First-principles data

Compound  Space group  observed  Functional  Formation energy from the elements [eV per atom]
orthorhombic LaSi2Y2  Cmmm  -  r2SCAN meta-GGA  -0.7
tetragonal Pb2Rh  I4/mmm  -  DFT (PBE)  0.0
tetragonal GeLa2Se  P4/mmm  -  r²SCAN+rVV10  -1.7
hexagonal aluminum trihydride  P6_3/mmc  AlH3 (R-3c): formation enthalpy = -11.4 kJ/mol, or -0.0295 eV/atom  HSE06+D3  0.2
orthorhombic Na2Se4TaTl  Fmm2  -  r2SCAN meta-GGA  -1.0
triclinic O8Pt3Zn2  P-1  -  r2SCAN meta-GGA  -0.9
orthorhombic Au4LaSr  Imm2  -  r2SCAN meta-GGA  -0.8
cubic FeMnNiV  F-43m  -  r2SCAN meta-GGA  -0.1
monoclinic CsF4I2K  C2/m  -  r²SCAN+rVV10  -2.0
CsLiMoO4  P3c1  -  r²SCAN+U  -2.2
Cu3P  Pm-3m  Cu3P (P63cm): formation enthalpy = -129 kJ/mol (298 K, relative to white phosphorus)  r2SCAN meta-GGA  0.3
orthorhombic barium tellurite  Pna2_1  -  r2SCAN meta-GGA  -2.1